Simulation summary

MnCrTi2O6 (space group #146) was studied in MACE-MPA-0 (machine-learned potential), where its V/N equals 11.3 Å^3/atom. Within PBEsol+D3(BJ), Al4P3As (space group #38) is found to have a theoretical minimum direct band gap of 1.259 eV. Within SevenNet-l3i5 (machine-learned potential), GeSi3C3Sn (space group #156) is found to have a formation enthalpy of 0.32 eV atom⁻¹. Within PBE+D3(BJ), In2TeSe (space group #160) is found to have a shear modulus (VRH average) of 13.35 GPa, a VRH-averaged elastic modulus E of 34.04 GPa, a c11 of 54.54 GPa, a c12 of 16.24 GPa, a c13 of 15.03 GPa and a c33 of 32.48 GPa. LaBiAl2O6 (space group #164) was studied in r2SCAN meta-GGA, where its mass density equals 6.265 g cm⁻³, its mean nearest-neighbour (NN) spacing equals 1.960 Å, its unit cell dimension a equals 3.627 Å, its unit-cell edge length c equals 11.58 Å and its average distance from the Bi site to its 6 nearest neighbors equals 2.368 Å. SiGe (space group #4) was studied in HSE06@PBE, where its theoretical electronic band gap equals 1.06 eV. When Si0.5Ge0.5 (alloy, amorphous) is measured, the optical gap is 1.43 eV (film, hydrogenated a-Si,Ge:H, about 50 at.% Ge, magnetron sputtered, Tauc plot). Within r2SCAN meta-GGA, TaNbCN (space group P4/mmm) (+2.4% biaxial strain in the (001) plane) is found to have an electronic density of states near the Fermi level (within about 0.2 eV) of 0.404 states/eV per atom, a mean carrier speed at the Fermi energy of 8.822 10⁵ m/s, an energy relative to the unstrained structure of 29.07 meV per atom and an average in-plane stress (tensile positive) of 16.88 GPa. Within DFT (PBEsol), TaNbP2 (space group Imm2) (-3% biaxial strain in the (010) plane, other dimensions held) (remark: without LO-TO splitting) is found to have a highest phonon wavenumber at q = 0 (without LO–TO splitting) of 430 1/cm. Within DFT (PBEsol), Mo6PtAl (space group P-4m2) (+3% uniaxial strain along [100], other dimensions held) is found to have a mean nearest-neighbour (NN) spacing of 2.547 Å, a shortest bond length from Pt to its first coordination sphere of 2.766 Å and a largest Pt–ligand distance in the first coordination shell of 2.831 Å. 1:2 ordered perovskite barium magnesium niobium oxide (-3.6% strain applied along the [0001] axis) was studied in r2SCAN+rVV10, where its reciprocal of the direction-averaged inverse hole effective mass equals 1.343 m_0. Y2InGaO6 (space group #187) (at 12 GPa) was studied in DFT (PBE), where its V/N equals 12.7 Å^3/atom. MgGeN2 (magnesium germanium nitride) (space group #166) was studied in revTPSS, where its electron effective mass m* equals 0.17 m_0.